SevenNet-0 (machine-learned potential) predicts that InGa₂AlSb₄ in R3m, No. 160 has a shear modulus (Hill average) of 14.49 GPa, a Young's modulus (Hill average) of 38.92 GPa, an elastic constant C11 of 60.64 GPa, an elastic constant C12 of 31.86 GPa, an elastic constant C13 of 30.32 GPa and an elastic constant C33 of 65.16 GPa.

r2SCAN+SOC predicts that KRb3Sr4Bi2As2 in Imm2 has a mean electron mass of 0.21 electron masses.

LDA gives Ta2BeCo3 in R-3m (remark: doubtful: it includes the strain energy of another functional's geometry) an energy of formation of -0.34 eV per atom.

r2SCAN gives LuCd in R3̄m, No. 166 a volume of 24.3 Å³ per atom.

rVV10 predicts that PdGeS₄ in P2/m, No. 10 has a volume of 20.3 Å³ per atom.

r2SCAN predicts that Na₂HfSeO₆ in R3̄, No. 148 (remark: without LO-TO splitting) has a top optical phonon of 866 cm⁻¹.

MACE-MPA-0 (machine-learned potential) gives CdBi₃N in Pm3̄m, No. 221 an energy of formation of 0.54 eV per atom.

TM predicts that YAu₂In in I4/mmm, No. 139 has a density of states within about 0.4 eV of the Fermi level of 0.389 states/eV per atom.